Calculated properties

rev-vdW-DF2 run on H adatom on Rh(111) already carrying 3.0 CH2CHCH2 species/nm², lateral cell area: 1.01 nm² finished: shortest bond from adsorbate H to surface Rh = 1.85 Å